Calculations on Ge4SSe3 (P21/m) with DFT-LDA yield a directionally averaged hole effective mass (harmonic mean) of 0.487 m₀. With DFT-LDA, we obtain for Zn3TeS2 (Cmc21) a directionally averaged hole effective mass (harmonic mean) of 0.431 m₀.